Calculated properties

formula & symmetry & functional & result \\
\hline
tetragonal CuIrMg2 & P4/mmm, no. 123 & r2SCAN meta-GGA & electric field gradient (EFG) V_zz at iridium nuclei -15.9 ×10²¹ V/m²; η of the EFG at Ir 0.00 \\
rhombohedral Pt2ScSr & R-3m, no. 166 & r2SCAN meta-GGA & electric field gradient (EFG) V_zz at platinum nuclei 1.33 ×10²¹ V/m²; η of the EFG at Pt 0.00 \\
rhombohedral In2Hg3Se5S & R3, no. 146 & r2SCAN+rVV10 & electric field gradient (EFG) V_zz at mercury nuclei -18.3 ×10²¹ V/m²; η of the EFG at Hg 0.41; magnitude of C_Q(Hg) 171 MHz; highest Hg NQR frequency 87.8 MHz \\
orthorhombic PtPd4Ba & Cmmm, no. 65 & r2SCAN meta-GGA & electric field gradient (EFG) V_zz at platinum nuclei -10.7 ×10²¹ V/m²; η of the EFG at Pt 0.90 \\
orthorhombic AuPClF3 & Pnma, no. 62 & r2SCAN+rVV10 & electric field gradient (EFG) V_zz at gold nuclei -53.8 ×10²¹ V/m²; η of the EFG at Au 0.10; magnitude of C_Q(Au) 711 MHz; highest Au NQR frequency 356 MHz \\
monoclinic AuCa3Sb & P2_1/m, no. 11 & r2SCAN+rVV10 & electric field gradient (EFG) V_zz at gold nuclei -16.8 ×10²¹ V/m²; η of the EFG at Au 0.75; magnitude of C_Q(Au) 223 MHz; highest Au NQR frequency 121 MHz \\
tetragonal AuAgBaSb2 & P4/nmm, no. 129 & r2SCAN+rVV10 & electric field gradient (EFG) V_zz at gold nuclei -12.0 ×10²¹ V/m²; η of the EFG at Au 0.00; magnitude of C_Q(Au) 159 MHz; highest Au NQR frequency 79.4 MHz \\
orthorhombic PtMgGe & Pnma, no. 62 & r2SCAN meta-GGA & electric field gradient (EFG) V_zz at platinum nuclei 19.7 ×10²¹ V/m²; η of the EFG at Pt 0.35 \\
monoclinic Au2CuLa8 & C2/m, no. 12 & r2SCAN meta-GGA & electric field gradient (EFG) V_zz at gold nuclei 21.3 ×10²¹ V/m²; η of the EFG at Au 0.34 \\
Sr2MgAu2 & P4/mbm & r2SCAN meta-GGA & electric field gradient (EFG) V_zz at gold nuclei 16.3 ×10²¹ V/m²; η of the EFG at Au 0.51; magnitude of C_Q(Au) 215 MHz; highest Au NQR frequency 112 MHz \\
monoclinic Pt8NiMo2 & C2/m, no. 12 & r2SCAN meta-GGA & electric field gradient (EFG) V_zz at molybdenum nuclei 1.22 ×10²¹ V/m²; η of the EFG at Mo 0.58; magnitude of C_Q(Mo) 0.647 MHz; highest Mo NQR frequency 0.184 MHz \\
orthorhombic AuYBaTe2S & Cmcm, no. 63 & r2SCAN+rVV10 & electric field gradient (EFG) V_zz at gold nuclei -2.25 ×10²¹ V/m²; η of the EFG at Au 0.75; magnitude of C_Q(Au) 29.7 MHz; highest Au NQR frequency 16.2 MHz \\
tetragonal Au2Sr2Ba & P4/mbm, no. 127 & r2SCAN meta-GGA & electric field gradient (EFG) V_zz at gold nuclei 14.7 ×10²¹ V/m²; η of the EFG at Au 0.48; magnitude of C_Q(Au) 194 MHz; highest Au NQR frequency 101 MHz \\
Fr3OsF7 & P4/mbm & r2SCAN meta-GGA & electric field gradient (EFG) V_zz at osmium nuclei 46.5 ×10²¹ V/m²; η of the EFG at Os 0.10; magnitude of C_Q(Os) 966 MHz; highest Os NQR frequency 484 MHz \\
monoclinic AuNiTa & C2/m, no. 12 & r2SCAN meta-GGA & electric field gradient (EFG) V_zz at gold nuclei -4.44 ×10²¹ V/m²; η of the EFG at Au 0.89; magnitude of C_Q(Au) 58.7 MHz; highest Au NQR frequency 33.0 MHz \\
RhPtAu2Bi6 & P21/c & r2SCAN+rVV10 & electric field gradient (EFG) V_zz at platinum nuclei -7.57 ×10²¹ V/m²; η of the EFG at Pt 0.74; electric field gradient (EFG) V_zz at gold nuclei 6.79 ×10²¹ V/m²; η of the EFG at Au 0.84 \\
cubic GaPtBa & P2_13, no. 198 & r2SCAN meta-GGA & electric field gradient (EFG) V_zz at platinum nuclei 32.8 ×10²¹ V/m²; η of the EFG at Pt 0.00 \\
monoclinic AuYSi2 & P2_1/m, no. 11 & r2SCAN meta-GGA & electric field gradient (EFG) V_zz at gold nuclei -16.8 ×10²¹ V/m²; η of the EFG at Au 0.82; magnitude of C_Q(Au) 222 MHz; highest Au NQR frequency 123 MHz \\
orthorhombic IrCo5 & Pmmn, no. 59 & r2SCAN meta-GGA & electric field gradient (EFG) V_zz at iridium nuclei -2.68 ×10²¹ V/m²; η of the EFG at Ir 0.67; magnitude of C_Q(Ir) 52.8 MHz; highest Ir NQR frequency 28.3 MHz \\
Nb2PtTe6 & C2/m & r2SCAN+rVV10 & electric field gradient (EFG) V_zz at platinum nuclei 7.01 ×10²¹ V/m²; η of the EFG at Pt 0.53 \\
tetragonal Cu3Pt & I4/mmm, no. 139 & r2SCAN meta-GGA & electric field gradient (EFG) V_zz at platinum nuclei 1.73 ×10²¹ V/m²; η of the EFG at Pt 0.00 \\
hexagonal Zn3PtIr2Zr3 & P-62m, no. 189 & r2SCAN meta-GGA & electric field gradient (EFG) V_zz at iridium nuclei 31.9 ×10²¹ V/m²; η of the EFG at Ir 0.00 \\
SrAu6Ge & R-3m & r2SCAN meta-GGA & electric field gradient (EFG) V_zz at gold nuclei -16.1 ×10²¹ V/m²; η of the EFG at Au 0.05 \\
rhombohedral ZnAu2Ba & R-3m, no. 166 & r2SCAN meta-GGA & electric field gradient (EFG) V_zz at gold nuclei 23.1 ×10²¹ V/m²; η of the EFG at Au 0.00 \\
tetragonal AlFePt2 & P4/mmm, no. 123 & r2SCAN meta-GGA & electric field gradient (EFG) V_zz at platinum nuclei 8.41 ×10²¹ V/m²; η of the EFG at Pt 0.00 \\
monoclinic PtTa2Te7 & C2/m, no. 12 & r2SCAN+rVV10 & electric field gradient (EFG) V_zz at platinum nuclei 5.19 ×10²¹ V/m²; η of the EFG at Pt 0.95 \\
hexagonal OsZrAs & P-62m, no. 189 & r2SCAN meta-GGA & electric field gradient (EFG) V_zz at osmium nuclei 1.44 ×10²¹ V/m²; η of the EFG at Os 0.83 \\
tetragonal Ir2NbHfLa & I-4m2, no. 119 & r2SCAN meta-GGA & electric field gradient (EFG) V_zz at hafnium nuclei 27.4 ×10²¹ V/m² \\
monoclinic Zn2AgBa8 & C2/m, no. 12 & r2SCAN meta-GGA & electric field gradient (EFG) V_zz at silver nuclei 2.72 ×10²¹ V/m²; η of the EFG at Ag 0.13; electric field gradient (EFG) V_zz at zinc nuclei -3.94 ×10²¹ V/m²; η of the EFG at Zn 0.44; magnitude of C_Q(Zn) 11.6 MHz; highest Zn NQR frequency 3.36 MHz \\
tetragonal Pt2MoTi5 & I4/mmm, no. 139 & r2SCAN meta-GGA & electric field gradient (EFG) V_zz at platinum nuclei -30.3 ×10²¹ V/m²; η of the EFG at Pt 0.05 \\
orthorhombic Ga2ZnPt2NiZr3 & Amm2, no. 38 & r2SCAN meta-GGA & electric field gradient (EFG) V_zz at platinum nuclei 39.2 ×10²¹ V/m²; η of the EFG at Pt 0.12 \\
orthorhombic Zn3AuNi4 & Pmma, no. 51 & r2SCAN meta-GGA & electric field gradient (EFG) V_zz at gold nuclei -2.92 ×10²¹ V/m²; η of the EFG at Au 0.43; magnitude of C_Q(Au) 38.6 MHz; highest Au NQR frequency 19.9 MHz \\